{"formula": "TaAgCu2", "sg": "P4/mmm", "xc": "rSCAN", "formation energy [eV per atom]": 0.14}